r2SCAN+rVV10 predicts that an inhibitor layer of aniline (bound by aniline → C6H6N* + ½ H2) on bare Ta(110) (1.23 nm² cell, 0.8 molecules per nm²) has an average length of the N–Ta bonds anchoring the molecules to the surface of 2.20 Å, an average length of the C–Ta bonds anchoring the molecules to the surface of 2.42 Å, a mean charge of a molecule's largest adsorbed fragment from Bader analysis of -2.19 e and a Δμ per cell vs. the uninhibited surface (positive for positive end outward) of 0.60 e Å.